Computed values

Calculations on a Hf atom (in Br3Hf; bonded to 3 Br, and to Cl of the surface) of reacted HfBr4 (split into Br3ClHf (with Cl from the slab, with no bond to the surface) and Br (on Si)) on Si(100)-(2×1), with one Cl on each dimer atom (coverage 0.85 per nm²) with r2SCAN+rVV10 (remark: other products may be lower) yield a bond length Hf-Br of 2.45 Å, a bond length Hf-Cl (to the surface) of 2.30 Å and a height above the adsorbate-free surface's top heavy atom of 3.7 Å.